Simulation summary

[HSE06] LaMn3O4 (Pm-3n): volume = 13.3 Å³ per atom